uncovered Ru(0001) compared with a SiOCH surrogate, methylated amorphous SiO2 carrying 2.8 Si-bound CH3 and 1.4 OH per nm², initial uptake of tricarbonyl(1,3-cyclohexadiene)ruthenium after the inhibitor acetic acid (100 Pa; a layer with a one-molecule gap in each cell wherever it stays, which leaves SiOCH with none), p_precursor = 10 Pa
functional: transition-state theory on rev-vdW-DF2//r2SCAN+rVV10 (no better than guessing on published processes)
remark: this method missed its lab check on sticking probabilities; first steps on ideal surfaces, not a film's selectivity; one patch of a glass that a learned potential made; the limits are for a further step that takes 1 s or no time; the slab may have a lower form; this approach missed its lab check on selectivity; uptake on Ru(0001) is rough
lower limit of log10 of the uptake-rate ratio Ru(0001)/SiOCH at 150 °C: -10.4
lower limit of log10 of the uptake-rate ratio Ru(0001)/SiOCH at 250 °C: -8.7
lower limit of log10 of the uptake-rate ratio Ru(0001)/SiOCH at 350 °C: -7.5
upper limit of the common logarithm of the uptake rate on Ru(0001) divided by that on SiOCH, 150 °C: -7.9
upper limit of the common logarithm of the uptake rate on Ru(0001) divided by that on SiOCH, 250 °C: -6.9
upper limit of the common logarithm of the uptake rate on Ru(0001) divided by that on SiOCH, 350 °C: -6.1